ZnVN2 in R-3m by HSE06 → theoretical E$_{g}$ 0.00 eV